Simulation summary

Compound, Symmetry, Case, Method, Remark, Ballistic conductance per unit area across the (001) plane [×10¹⁵ S/m²], Ballistic conductance per unit area across the (100) plane [×10¹⁵ S/m²], Ballistic conductance per unit area across the (010) plane [×10¹⁵ S/m²], Ballistic conductance per unit area across the (110) plane [×10¹⁵ S/m²], Ballistic conductance per unit area across the (101) plane [×10¹⁵ S/m²], Ballistic conductance per unit area across the (011) plane [×10¹⁵ S/m²]
In1 Lu2 Ni2, "Cmmm, orthorhombic", a < b setting, LAK, not checked against measurements, 0.557, 0.637, 0.312, 0.629, 0.693, 0.560
LuCu2, Imma, -, RPBE, not checked against measurements, 0.521, 0.750, 0.485, 0.730, 0.706, 0.510